Calculated properties

compound  space group  method  mean Bader charge (Pr) [e]  mean Bader charge (C) [e]  mean Bader charge (Cl) [e]
monoclinic Pr8C8Cl5  P2_1/c  r²SCAN  1.71  -1.18  -0.85